Computed values

1. CdZn5S3Se3 [P3m1, No. 156], Sb on the S site (Sb_{S}) (site 2 of 3), on 1 of 9 sublattice sites: PBEsol (remark: doubtful: the moment doesn't fit the electron count, so bands are partly filled on this k-mesh) net spin magnetisation per cell 0.556 Bohr magnetons, maximum site-projected spin moment 0.103 Bohr magnetons
2. ZnSnO3 [C2/m, No. 12], N on the O site (N_{O}) (next to 2 Sn and 1 Zn), with 16.7% nitrogen: rSCAN net spin magnetisation per cell 1 Bohr magnetons, maximum site-projected spin moment 0.583 Bohr magnetons
3. W3MoSe6Te2 [P-6m2], neutral Mo-on-Te antisite, 36-atom cell: rev-vdW-DF2 (remark: doubtful: the moment doesn't fit the electron count, so bands are partly filled on this k-mesh) net spin magnetisation per cell 1.625 Bohr magnetons, maximum site-projected spin moment 0.883 Bohr magnetons
4. ordered Mg0.25Zn0.75O [P3m1, No. 156], neutral Mg vacancy (V_{Mg}), 32-atom host supercell: PBE (remark: doubtful: the moment doesn't fit the electron count, so bands are partly filled on this k-mesh) net spin magnetisation per cell 1.752 Bohr magnetons, maximum site-projected spin moment 0.328 Bohr magnetons
5. HfSnO4 [Cmmm, No. 65], Bi on the Sn site (Bi_{Sn}), biaxial ε_∥ = +3% on (001) ≡ {001}_tet, doping level 1/4: r2SCANh (remark: doubtful) net spin magnetisation per cell 0.000 Bohr magnetons, maximum site-projected spin moment 0.000 Bohr magnetons
6. LiI [P63mc], neutral Li interstitial, under -1.2% of biaxial strain in the (0001) plane, 36-atom cell: PBE net spin magnetisation per cell 1 Bohr magnetons, maximum site-projected spin moment 0.066 Bohr magnetons
7. ferroelectric orthorhombic HfO2, P on the O site (P_{O}) (3-fold site), on 1 of 16 sublattice sites: optB88-vdW net spin magnetisation per cell 1 Bohr magnetons, maximum site-projected spin moment 0.527 Bohr magnetons
8. SrHF [I-4m2], S substituting for F, under +0.75% of biaxial strain in the (001) plane, 1 in 8: PBEsol net spin magnetisation per cell 1 Bohr magnetons, maximum site-projected spin moment 0.338 Bohr magnetons